Calculated properties

DFT-PBEsol run on Zn2MgS3 in R3m, lattice fixed to that of CdZn2S3 finished: mean distance to the nearest neighbour = 2.364 Å, mean distance from the Mg site to its 4 nearest neighbours = 2.437 Å
DFT-r2SCAN run on strontium disulfide in C2/c, lattice fixed to that of CaS2 finished: mean distance to the nearest neighbour = 2.360 Å, mean distance from the Sr site to its 8 nearest neighbours = 2.922 Å
rVV10 run on Pt2Se2ClF3 in P1, on the lattice of Pt2Te2ClF3 finished: mean distance to the nearest neighbour = 2.086 Å, mean distance from the Se site to its first shell of neighbours = 1.899 Å
DFT-r2SCAN run on AgLi2AsS4 in I-42m, +4.5% biaxial strain parallel to (100), zero out-of-plane strain finished: mean distance to the nearest neighbour = 2.333 Å, shortest distance from As to its first shell of neighbours = 2.201 Å, longest distance from As to its first shell of neighbours = 2.201 Å
DFT-r2SCAN run on Cd6S2Te3Se in P1, lattice fixed to that of Hg6S2Te3Se finished: mean distance to the nearest neighbour = 2.648 Å, mean distance from the Cd site to its 4 nearest neighbours = 2.728 Å
DFT-r2SCAN run on CuAu4Si in Cmmm, lattice fixed to that of Au4CuGa finished: mean distance to the nearest neighbour = 2.679 Å, mean distance from the Si site to its 12 nearest neighbours = 2.766 Å
DFT-PBEsol run on NbZnLaSrO6 in P1, lattice fixed to that of BaLaZnNbO6 finished: mean distance to the nearest neighbour = 2.087 Å, mean distance from the Sr site to its 12 nearest neighbours = 2.868 Å
DFT-r2SCAN run on Sn2Sr3O7 in Cmmm, lattice fixed to that of Ba3Sn2O7 finished: mean distance to the nearest neighbour = 2.221 Å, mean distance from the Sr site to its first shell of neighbours = 2.851 Å